Computed values

When Be on Al's site next to Si on Al's site in zinc-blende AlAs (space group F-43m) (charge 0, atom: Be with 4 As at 2.29 to 2.35 Å, part of the defect) is calculated with r2SCAN meta-GGA, the Bader charge of Be (ground state) is 1.53 e.
When the reaction O-Hf(OtBu)3* + H2O → O-Hf(OH)(OtBu)2* + tBuOH (co-reactant's ligand exchange; following O-H* + Hf(OtBu)4 → O-Hf(OtBu)3* + tBuOH; the grafted Hf is bonded to two O of the surface) on m-HfO2(-111) surface with mixed hydroxylation, 2.3 bridging and 2.3 terminal OH per nm² (1.31 nm² cell) is calculated with r2SCAN+rVV10 (remark: the saddle may be that of another motion), the zero-point correction to the activation barrier (from the adsorbed state) is -0.01 eV and the zero-point correction to the transition-state energy (relative to the separated reactants) is 0.11 eV.
We ran LDA + Kubo-Greenwood on PBEsol geometries on anti-site disordering in hexagonal VSi2 (space group No. 180) (long-range order parameter 0.76, where 1 is ordered and 0 random, begun with parallel moments, atoms at rest, averaged over directions) (remark: not checked against measurements; the host has few or slow carriers, so it may be off severalfold) and found that its residual resistivity of one spin channel alone (spin parallel to the starting moments) is 410 μΩ cm and its residual resistivity of one spin channel alone (spin antiparallel to the starting moments) is 410 μΩ cm.
We ran RPBE on an isolated Cu adatom on Al(111) with 25% Ta in the top layer (remark: the same calculation in r2SCAN+rVV10 missed its lab check on metal adatoms; the adatom is metastable, as it's lower once it enters or rearranges the surface; the added element's arrangement is assumed) and found that its adsorption energy from the free atom (negative if bound) is -2.448 eV.